When sperrylite (PtAs2) (using the r²SCAN-relaxed structure) is calculated with G0W0 from PBE, the theoretical band gap is 0.33 eV. Experimentally, it has a band gap of 0.8 eV (polycrystal, thermal gap, approximate, sintered sample, from 700-1000 K data, resistivity vs temperature). When S_N in Al17O21N3 (P1) (Wyckoff position 1a at (0.48, 0.24, 0.51), chemical potentials most favourable to the defect) is calculated with r2SCAN with HSE06 band edges (remark: further charges may be stable), the formation energy with Fermi level in mid gap is 1.45 eV. When electrons in Ba2TiSnO6 (Fm-3m) is calculated with HSE06 + SOC, the Seebeck coefficient at 300 K (doping 1e+21 per cm³) is -96 μV/K. When Mg4AuIn3 (P4/mmm) is calculated with r2SCAN, the field gradient Vzz (Au) is 8.36 ×10²¹ V/m², the field gradient's asymmetry (Au) is 0.00, the quadrupole coupling size (Au) is 111 MHz and the highest NQR line (Au) is 55.3 MHz. We ran r2SCAN on La6RhIr (P-31c) and found that its field gradient Vzz (Ir) is 0.54 ×10²¹ V/m², its field gradient's asymmetry (Ir) is 0.00, its quadrupole coupling size (Ir) is 10.6 MHz and its highest NQR line (Ir) is 5.29 MHz. We ran r2SCAN + SOC on Ti5VMn6 (Immm) and found that its magnetic anisotropy energy is 0.0046 meV per magnetic atom. When Ti3Sn (Pm-3n) is calculated with r2SCAN, the Curie Weiss temperature is 385 K. When BaNiN3 (C2/m) is calculated with HSE06 + SOC, the undoped Seebeck coefficient with scattering by density of states (900 K) is 222 μV/K. We ran r2SCAN + SOC on Bi4SnTe7 (P-3m1) (remark: The undoped crystal's own electrons and holes change the coefficient by 10 μV/K or more up to 10¹⁹ per cm³ at 300 K, up to 10²⁰ at 600 K and up to 10²⁰ at 900 K, and the second set's often at heavier doping and lower temperature too. Those values, of which some even have their sign reversed, hang on the gap, and on giving electrons and holes the same relaxation time. r2SCAN usually makes a gap too narrow. HSE06 gives these bands a gap of 0.06 eV) and found that its undoped Seebeck coefficient with scattering by density of states (300 K) is -56 μV/K. When Y3Mg3PdPt2 (P-62m) is calculated with r2SCAN, the field gradient Vzz (Pt) is 18.1 ×10²¹ V/m² and the field gradient's asymmetry (Pt) is 0.00. We ran r2SCAN on MgAu2Al (P63/mmc) and found that its field gradient Vzz (Au) is -7.39 ×10²¹ V/m² and its field gradient's asymmetry (Au) is 0.00. When W6PCl17 (C2) is calculated with r2SCAN+U+rVV10, the rms displacement along one axis at 298 K (W) is 0.113 Å, the rms displacement along one axis at 298 K (P) is 0.104 Å and the rms displacement along one axis at 298 K (Cl) is 0.138 Å.